Simulation summary

Within PET-OMAD-S+D3(BJ) (machine-learned potential), ZrTe (P4/nmm, no. 129) is found to have a lowest zone-center optical phonon frequency (negative if imaginary) of 79.78 cm-1.
Within HSE, ZrRhCoAl (F-43m, no. 216) (remark: not the ground state) is found to have a lowest zone-center optical phonon frequency (negative if imaginary) of 176.6 cm-1.
Ba2ZnIn (Fm-3m, no. 225) was studied in PET-OMAD-S (machine-learned potential), where its lowest zone-center optical phonon frequency (negative if imaginary) equals 50.07 cm-1.
Within r²SCAN, RaAg2Cl6 (Immm, no. 71) is found to have a lowest zone-center optical phonon frequency (negative if imaginary) of 40.04 cm-1.
Fe2Co (I4/mmm) (at 16 GPa) was studied in HISS, where its lowest zone-center optical phonon frequency (negative if imaginary) equals 287.4 cm-1.
Within HSE, InAl3PSb3 (R3m, no. 160) (-1% uniaxial deformation along [11-20]) is found to have a lowest zone-center optical phonon frequency (negative if imaginary) of 42.82 cm-1.
wurtzite ZnTe (P63mc, no. 186) was studied in PBEsol+D3(BJ), where its lowest zone-center optical phonon frequency (negative if imaginary) equals 31.27 cm-1.
Within PET-OMat-S+D3(BJ) (machine-learned potential), BaAl2Se4 (I422, no. 97) is found to have a lowest zone-center optical phonon frequency (negative if imaginary) of 26.34 cm-1, a mean phonon thermal conductivity κph at a temperature of 300 K of 2.229 W/m·K, a κ_lat ⊥ c at 300 K of 1.366 W/m·K, a lattice thermal conductivity parallel to c (300 K) of 3.954 W/m·K and an orientation-averaged phonon thermal conductivity at 300 K for isotopically pure material of 2.256 W/m·K.
GeSi7 (Cm, no. 8) (at the lattice parameters of SnSi7) was studied in GGA-PBEsol, where its lowest zone-center optical phonon frequency (negative if imaginary) equals 98.22 cm-1.
W2TiMoSe8 (Pmm2, no. 25) ([010]–[100] shear strain: +2.25%) was studied in GFN1-xTB (tight binding) (remark: doubtful: it relaxed to a cell whose proportions differ from the given one's by over 8%), where its lowest zone-center optical phonon frequency (negative if imaginary) equals 15.29 cm-1.
Within GGA-PBEsol, Ti3Au (P4/mmm, no. 123) (biaxially strained by +2% in the (001) plane) is found to have a lowest zone-center optical phonon frequency (negative if imaginary) of 106.5 cm-1.
Within GGA-PBEsol, Mg2SbH (P4/nmm, no. 129) is found to have a lowest zone-center optical phonon frequency (negative if imaginary) of -58.33 cm-1.
FrRb2Ag3Sb2 (R-3m, no. 166) was studied in r²SCAN, where its lowest zone-center optical phonon frequency (negative if imaginary) equals 34.55 cm-1.
Mo2TiSe6 (C2/m, no. 12) (at the lattice parameters of Zr2TiSe6) was studied in rVV10, where its lowest zone-center optical phonon frequency (negative if imaginary) equals -115.2 cm-1.
Within PET-MAD-S 1.6 (machine-learned potential), In4N3Sb (Pmm2, no. 25) is found to have a lowest zone-center optical phonon frequency (negative if imaginary) of 56.52 cm-1.
Cs2MgGeTe4 (I-42m, no. 121) was studied in GGA-PBEsol, where its lowest zone-center optical phonon frequency (negative if imaginary) equals 39.53 cm-1.
Within r²SCAN, LiNbO3-type ZnTiO3 (R3c, no. 161) (-0.8% uniaxial deformation along [1-100]) is found to have a lowest zone-center optical phonon frequency (negative if imaginary) of 128.1 cm-1, a direction-averaged optical dielectric constant of 5.514 and a static refractive index n(0) averaged over directions of 2.348.
AlB5P5As (Pm, no. 6) was studied in GFN1-xTB (tight binding), where its lowest zone-center optical phonon frequency (negative if imaginary) equals -57.29 cm-1.
Within HISS, LuCuOTe (P4/nmm, no. 129) is found to have a lowest zone-center optical phonon frequency (negative if imaginary) of 43.50 cm-1.
Ca6ZrSe8 (Fm-3m, no. 225) (biaxially strained by -1.5% in the (001) plane) was studied in HSE, where its lowest zone-center optical phonon frequency (negative if imaginary) equals 74.23 cm-1.
Hf2ZrSe4Te2 (P3m1, no. 156) was studied in r2SCAN+rVV10, where its lowest zone-center optical phonon frequency (negative if imaginary) equals 17.49 cm-1.
Within r2SCAN+rVV10, NbF2Cl2 (P2/c, no. 13) (at 4.5 gigapascals) is found to have a lowest zone-center optical phonon frequency (negative if imaginary) of 66.77 cm-1.
Within r²SCAN, CsClF6 (R-3) (-1.6% biaxial strain in the (0001) plane) is found to have a lowest zone-center optical phonon frequency (negative if imaginary) of 67.35 cm-1, a direction-averaged optical dielectric constant of 2.470, a static refractive index n(0) averaged over directions of 1.572 and a Δn (ne − no) of 0.010.
Within r²SCAN, CuInAl3GaO8 (R3m) (-1.5% biaxial strain in the (0001) plane) is found to have a lowest zone-center optical phonon frequency (negative if imaginary) of 93.26 cm-1.
Within MACE-MPA-0 (machine-learned potential), Hf3TiIn (Imm2, no. 44) (+3% uniaxial deformation along [100]) is found to have a lowest zone-center optical phonon frequency (negative if imaginary) of 54.78 cm-1.
Within GGA-PBEsol, CaNiCuSi (P-6m2) is found to have a lowest zone-center optical phonon frequency (negative if imaginary) of 58.31 cm-1, a phonon-induced electrical resistivity parallel to the basal plane at 300 K of 7.740 micro-ohm cm, a phonon resistivity ρph parallel to c at T = 300 K of 59.18 micro-ohm cm, an electron-phonon coupling constant λ of 0.289 and an electron mean free path λ (300 K) of 10.59 nm.
Ga2AlAsSb2 (I-4m2, no. 119) (-1% uniaxial deformation along [110]) was studied in r²SCAN, where its lowest zone-center optical phonon frequency (negative if imaginary) equals 48.45 cm-1.
Within MACE-MPA-0 (machine-learned potential), Tl2MnCl5Br (I4mm) (on the lattice of Cs2MnCl5Br) is found to have a lowest zone-center optical phonon frequency (negative if imaginary) of -25.22 cm-1.
Within vdW-DF2, Sc3RhNi2 (P4/mmm) is found to have a lowest zone-center optical phonon frequency (negative if imaginary) of 82.17 cm-1.
Mg4SSe2Te (P-4m2, no. 115) (+1.6% axial strain along [110] at fixed cross-section) was studied in r²SCAN, where its lowest zone-center optical phonon frequency (negative if imaginary) equals 55.89 cm-1, its direction-averaged optical dielectric constant equals 4.372 and its static refractive index n(0) averaged over directions equals 2.091.
SrCaZr2N4 (P4mm, no. 99) was studied in r²SCAN, where its lowest zone-center optical phonon frequency (negative if imaginary) equals -81.84 cm-1.
Within GGA-PBEsol, AgZnSn (F-43m, no. 216) is found to have a lowest zone-center optical phonon frequency (negative if imaginary) of 104.5 cm-1.